Formula	Space group	System	Method	Huang-Rhys factor of the defect
K<sub>3</sub>NbS<sub>4</sub>	Pnma	P<sub>S</sub>	the study of a defect (r2SCAN+rVV10, along one configuration coordinate)	12.7